Simulation summary

Formula; System; Method; Remark; Si-29 contact hyperfine constant [MHz]; Axial component b of the ²⁹Si hyperfine tensor (A∥ = a + 2b) [MHz]
Si (silicon); divacancy, charge -1, spin 1/2, about Cs symmetry, nucleus: Si with 4 Si at 2.36 to 2.37 Å, 3.9 Å from the atom with the most spin, mean of 2 alike; PBEsol on HSE06 geometries; "the ground state is unsure; may not be the lowest state of this charge; another electronic state than HSE06's; may be spin-contaminated; not the lowest state that a search found; the isotropic part lacks core polarization"; -0.62; -0.19